Computed values

r2SCAN+SOC run on hcp rhenium, (11-20) facet, 5.5 Å film finished: work function = 4.75 eV; vs measured: work function = 5.08 eV (single crystal, (11-20) face, clean surface, field emission)